| crystal | symmetry | method | volume [Å³ per atom] |
|---|---|---|---|
| Al5P2As2Sb | R3m, #160 | HSE06 | 23.1 |